{"formula": "zinc-blende FeAs", "sg": "#216", "xc": "r2SCAN", "net magnetic moment [μB per atom]": 0.00}